DFT results

Formula  Symmetry  System  Functional  Remark  Result
ordered HfS₁.₄Se₀.₆  -  substitutional arsenic on the sulfur site (site 6 of 7) in a sheet, 1 out of 14  r2SCAN+rVV10  doubtful  net μ_spin per cell 0.333 Bohr magnetons; maximum site-projected spin moment 0.069 Bohr magnetons
Sn3Pt2S10  C2/m  sheet, 1 layer  SevenNet-0+D3(BJ) (machine-learned potential)  -  cleavage energy E_cl 0.38 J/m²
MgIn₈  I4/mmm  substitutional tin on the magnesium site, 1 out of 4  PBEsol  doubtful  substitution energy E_sub 0.08 eV
Hf₂TaSSe₅  -  substitutional bismuth on the tantalum site in a sheet, 1 out of 5  PBEsol  -  work function Φ 5.11 eV
(101)-oriented Sc₆C₂Bi₃ surface  I4/mmm  13.0 Å slab  r2SCAN  -  E_surf 0.98 J/m²
BaCo2N2  -  (101) film, about 8 Å thick (on the ordered crystal's own axes), with Fe for the outermost Co  BEEF-vdW  doubtful  net magnetic moment μ 0.09 Bohr magnetons per atom
SrAu2In  P63/mmc  (10-10) surface, 8.3 Å film  HSE06  -  calculated energy band gap 0.00 eV
CaMg₆In₄  P6̄m2  substitutional zinc on the indium site (6-fold site), 1 out of 12  LDA  -  N(E) within ~0.4 eV of E_F 0.343 states/eV per atom